Calculated properties

1. hexagonal Ti₅NiSb₃ (P6₃/mcm), dilute-limit Rh incorporation: r2SCAN (remark: it replaces Ni) dissolution energy at saturation 0.79 eV, misfit volume ΔV 4.5 Å³ per solute atom
2. cubic Y₃Ga₅O₁₂ (Ia-3d), nitrogen-on-oxygen substitution (NO): r2SCAN with HSE06 band edges (remark: further charges may be stable) number of unpaired electrons per defect of charge +3 2, number of unpaired electrons per defect of charge +2 1, number of unpaired electrons per defect of charge 0 1, number of unpaired electrons per defect of charge -1 0.00